Simulation summary

[DD-PBE0 on HSE06 geometries] wurtzite GaN in P6₃mc, (Ca_Ga + Fe_Ga) complex, charge 0, spin 2, about Cs symmetry, nucleus: Ga with 4 N at 1.94 to 1.96 Å, 3.21 Å from the atom with the most spin, mean of 2 alike: nuclear quadrupole coupling constant (NQCC) of gallium-69 = 7.87 MHz, net spin within the atom's Voronoi cell = 0.013 electrons